Within r2SCAN, BiSc(PO4)2 (P-3m1) is found to have an energy separation ΔE to the next valence band of 0.09 eV. Within r2SCAN, Y5Pd2As (I4/mcm) is found to have a reflectance (λ = 450 nm) of 28 %, a reflectance (λ = 550 nm) of 51 %, a reflectance (λ = 633 nm) of 55 % and a reflectance (λ = 650 nm) of 56 %. Sc5Fe2Au (I4/mcm) was studied in r2SCAN, where its Fe local moment equals 2.23 Bohr magnetons. Na2MnTi2Te6 (C2/m) was studied in HSE06, where its theoretical minimum vertical gap between the valence and conduction bands equals 0.52 eV.